DFT results

## LiAuB2C2 in P-3m1
r2SCAN+rVV10 results
mean density of states in a window of roughly ±0.4 eV centred on E_F: 0.247 states/eV per atom

## RuNiGeSi in Pm, No. 6
r2SCAN+rVV10 results
mean density of states in a window of roughly ±0.4 eV centred on E_F: 0.280 states/eV per atom

## Hf2CN in P4/mmm, No. 123, superlattice, 1/1 stacking
MS2 results
mean density of states in a window of roughly ±0.4 eV centred on E_F: 0.218 states/eV per atom

## MnCoCuAl in P4mm, No. 99
DFT (r2SCAN) results
remark: not the ground state
mean density of states in a window of roughly ±0.4 eV centred on E_F: 0.322 states/eV per atom
spin polarization ratio near the Fermi energy: 5.65 %
largest single-site spin moment (m_max): 3.681 μ_B